AlPO₄ (I4̄3d); r2SCAN+rVV10; total (electronic + ionic) dielectric constant: 4.0 [experiment: AlPO4 (phase not stated): static permittivity = 3 (microwave dielectric ceramic)]
YZnSbTe (P3m1); r2SCAN+rVV10; mass density: 5.52 g/cc; cohesive energy (E_coh): 3.54 eV per atom
Tl₆WO₁₂ (R3̄); HSE06; theoretical electronic band gap: 1.37 eV
Li₂MnZr₂I₁₂ (P3̄1m); r2SCAN+rVV10; theoretical electronic band gap: 1.46 eV
Sr₂NCl (R3̄m); r2SCAN, of the electrons alone, at long wavelengths; refraction index: 2.072; Δn: 0.094
PbTa2V2O11 (R-3m); r²SCAN; volume: 15.1 Å^3/atom
Ca₂CuZn (P6₃/mmc); PBEsol; phonon-limited resistivity along the most conductive direction at 300 K: 11.50 μΩ-cm; maximum-to-minimum directional resistivity ratio: 1.20; resistivity due to phonon scattering at 77 K, calculated with Ziman's formula: 2.40 μΩ-cm; temperature coefficient of the phonon-limited resistivity at 300 K: 0.35 % per K; τ_Drude(300 K): 16.4 fs; ħω_p (PBEsol): 4.95 eV
defect chalcopyrite CdAl₂S₄; r²SCAN; mass density: 3.07 g/cc; energy above the convex hull of competing phases: -42 meV per atom; cohesive energy (E_coh): 4.03 eV per atom [experiment: density = 3.06 g/cm³ (thiogallate)]
3R-MoS₂; r²SCAN; CBM effective mass: 0.60 m_0 [experiment: MoS2 (P63/mmc): electron mass = 0.85 m_e (approximate, electron-doped surface layer, density of order 1e13 cm-2, ARPES)]
NaLi₄ (I4/mmm); linear response in PBEsol; electron-phonon mass enhancement parameter λ: 0.34
GaTh3Se3 (Pm-3m); r2SCAN+rVV10; mass density: 7.99 g/cc; energy above the convex hull of competing phases: 93 meV per atom; cohesive energy (E_coh): 5.83 eV per atom; N(EF): 0.26 per eV per atom
KAgF₄ (C2/m); r²SCAN; E_f: -1.91 eV per atom
NbRuB3 (Cmcm); r²SCAN; E_f: -0.60 eV per atom
ThSbTe (Immm), wavelength: 1064, thickness: 10; PBE; b*: -2; metric chroma (C*): 4; total solar absorptance of a smooth, flat surface: 55 %; light transmittance τv of a layer of thickness 10 nm under daylight illumination: 26 %; width of the hyperbolic energy window: 0.94 eV; variation of reflectance R with polarisation at 1064 nm: 49 points
Ba₂NiPtO₆ (P3̄m1); r2SCAN+rVV10; mass density: 7.38 g/cc; cohesive energy (E_coh): 5.15 eV per atom
PbSb2O6 (P-31m); G₀W₀@r2SCAN (with r2SCAN's spin-orbit coupling added); smallest vertical gap minus band gap by single-shot GW including spin-orbit effects: 0.47 eV
Rb₂LiBiF₆ (P4/mmm); HSE06; high-frequency relative permittivity: 2.31; lowest optical phonon frequency: -103 1/cm; maximum phonon frequency ω_max: 457 1/cm
YbB₂C₂ (Pbcn); r²SCAN; volume: 10.9 Å^3/atom
LiZrPtTl (F4̄3m); r2SCAN+rVV10; total (electronic + ionic) dielectric constant: 25.6
Hg₃OI (C2/m); r2SCAN+rVV10; E_f: -0.18 eV per atom
AcIF2 (R-3m); PBEsol; E_f: -3.37 eV per atom
RbK7ZnSn (Pbcm); r²SCAN; theoretical electronic band gap: 0.00 eV
CaY₂C₆ (C2/m); r2SCAN, for the best-conducting or the mean polarisation; Epl of the lowest plasmon mode (best-conducting or average polarization): 2.84 eV
PrH₃ (I4/mmm); r²SCAN; mass density: 5.80 g/cc; energy above the convex hull of competing phases: 45 meV per atom [experiment: PrH3 (fcc, Fm-3m): density = 5.81 g/cm³]
KMoSbO6 (Ima2); HSE06; theoretical electronic band gap: 3.92 eV
TiMoNi₆ (P6̄m2); PBEsol; volume: 11.4 Å^3/atom
SrLuMoH₇ (P3m1); r²SCAN; net magnetization: 0.00 Bohr magnetons per atom
ThPtGa (P6̄2m); phonons alone in r2SCAN, at 300 K; r2SCAN electron mean free path at 300 K: 8.6 nm
h-ZrRuAs; r²SCAN; intrinsic resistivity at 300 K: 232.9 μΩ-cm
NaCa₂Sn₂Bi (P4/mmm); r²SCAN; mass density: 5.36 g/cc; cohesive energy (E_coh): 2.87 eV per atom; N(EF): 0.375 per eV per atom
Cs₃Pb₂I₂Br₅ (I4/mmm); r2SCAN+rVV10, under hydrostatic pressure; bulk modulus B under hydrostatic conditions: 17 GPa
VReO₆ (P1); r²SCAN; volume: 13.0 Å^3/atom